Simulation summary

formula, space group, theory, mean electron mass [electron masses]
monoclinic CeInSn2Br8, P2/m, r2SCAN+U, 20.00
hexagonal Sm3WO6(BO3), P63, DFT (r2SCAN), 3.10
Li2ThBr6, P-31m, r2SCAN+rVV10, 34.00
rhombohedral Cs4CeY3Se8, R-3m, r2SCAN+rVV10, 0.55
rhombohedral YOCl, -, r2SCAN+rVV10, 1.30
triclinic ZnV2Te2O10, P-1, DFT (r2SCAN), 4.10
rhombohedral RbSmO2, R-3m, DFT (r2SCAN), 0.60
rhombohedral Mg2Mn3O8, R3m, r2SCAN+U, 1.50